Q: What does MGGAC give for orthorhombic ZrRuAl₂ (Cmcm)?
A: The density of states within about 0.2 eV of the Fermi level is 0.776 states/eV per atom.

Q: What does mBEEF give for rhombohedral InAl₃AsSb₃ (R3m)?
A: The hole mass (harmonic mean over directions) is 0.186 m_e.

Q: What does AM05 give for tetragonal Li₂ScGaS₄ (I4̄)?
A: The volume is 22 Å³ per atom.

Q: What does DFT-PBEsol give for hexagonal Hf₂CSe (P6₃/mmc)?
A: The energy of formation is -1.3 eV per atom.